antipolar Pbca phase of Hf<sub>0.5</sub>Zr<sub>0.5</sub>O<sub>2</sub> with Ga substituted on 12.5% of the cation sites and 3.12% of the O sites vacant for charge compensation, in-plane lattice fixed to the polar phase's (111) plane at -2% biaxial strain, most stable orientation of this phase, one Hf<sub>14</sub>Zr<sub>14</sub>Ga<sub>4</sub>O<sub>62</sub> special quasirandom structure; DFT (r2SCAN) (remark: not checked against measurements; the monoclinic phase is strongly distorted); total energy referenced to the monoclinic film: 35.2 meV per formula unit
aluminum-doped ZrO<sub>2</sub> in the polar Pca2_1 phase, Al on 12.5% of cation sites with compensating V_O on 3.12% of O sites, in-plane lattice fixed to the polar phase's (001) plane at 0% biaxial strain, most stable orientation of this phase, one Zr<sub>28</sub>Al<sub>4</sub>O<sub>62</sub> special quasirandom structure; DFT (r2SCAN) (remark: not checked against measurements; the best-oriented polar phase is strongly distorted); total energy referenced to the monoclinic film: 24.5 meV per formula unit